{"compound": "thulium orthovanadate", "space_group": "I41/amd", "method": "Slack's formula on r2SCAN+U's elastic constants", "lattice thermal conductivity at 300 K from the Slack model [W/m·K]": 4.42}
{"compound": "Cu1 In1 Mg2 S4", "space_group": "I-42m", "method": "HSE06", "calculated minimum direct energy gap [eV]": 2.41}
{"compound": "GdTaSi", "space_group": "I4/mmm", "method": "r2SCAN", "mass per unit volume [g/cm3]": 9.65, "formation energy ΔEcp relative to the most competing phases [meV atom⁻¹]": 43, "cohesive energy Ec [eV per atom]": 6.15, "DOS(EF) [per eV per atom]": 0.55}
{"compound": "karrooite (magnesium dititanate)", "space_group": "Cmcm", "method": "r2SCAN", "mass per unit volume [g/cm3]": 3.66, "formation energy ΔEcp relative to the most competing phases [meV atom⁻¹]": -2, "cohesive energy Ec [eV per atom]": 6.44, "lab value": "density 3.66 g/cm³"}